First-principles data

HfO2 (amorphous, 6.7 surface F per nm²), surface Hf atom (bonded to 5 O and F, and to N of the adsorbate; 3.3 Å below the adsorbate-free surface's top heavy atom) beside intact adsorbed HfCp(NMe2)3, surface coverage 0.84 nm⁻² / r2SCAN on r2SCAN+rVV10 geometries (remark: one small patch, and a learned potential made the glass; the surface is metastable, as it has a lower form) / atoms-in-molecules (AIM) charge on Hf in the ground state: 2.64 e / Bader atomic charge q(Hf) in the core-hole final state, hole charge counted: 2.76 e